Calculated properties

- (101)-oriented alpha-cristobalite SiO2 with a silanol number of 4.9 OH/nm2 (all single silanols), reaction La-O-H* + LaCp3 → La-O-La(C5H5)2* + CpH (next cycle's ligand exchange; following O-H* + LaCp3 → O-La(C5H5)2* + CpH and then O-La(C5H5)2* + H2O → O-La(C5H5)(OH)* + CpH and then O-La(C5H5)(OH)* + H2O → O-La(OH)2* + CpH; the grafted La is bonded to two O and two OH of the surface), computational cell spanning 1.63 nm^2: r2SCAN+rVV10 (remark: the reference surface relaxed to a lower form; the starting fragment isn't quite the equation's) H-C distance at the transition state (a bond that the reaction forms) 1.35 Å, La-O distance at the transition state (a bond that the reaction forms) 2.51 Å, O-H distance at the transition state (a bond that the reaction breaks) 1.29 Å, La-C distance at the transition state (a bond that the reaction breaks, shortest of 5) 2.91 Å, La-C distance at the transition state (a bond that the reaction breaks, longest of 5) 3.80 Å, lower bound on the transition state's imaginary frequency 916 cm-1